Simulation summary

Ba3SnO5 (P-43m) / r2SCAN meta-GGA (remark: doubtful) / hole effective mass (harmonic mean over directions) 1.157 m_e